HSE06 on r2SCAN geometries gives an In atom (bonded to 5 O and 1 H; to 6 O without the defect; 1.86 Å from the defect) at interstitial H (charge -1; as H on metal; nearest metals Zn at 1.8 Å, In at 1.9 Å, In at 2.8 Å, Ga at 2.8 Å and In at 3.1 Å) in low-density a-InGaZnO4 model with ρ = 5.24 g·cm⁻³ (remark: such values missed their lab check, which had only other elements; a learned potential made the glass; usually not the lowest form at this charge) a C_Q(¹¹⁵In) of -283 MHz.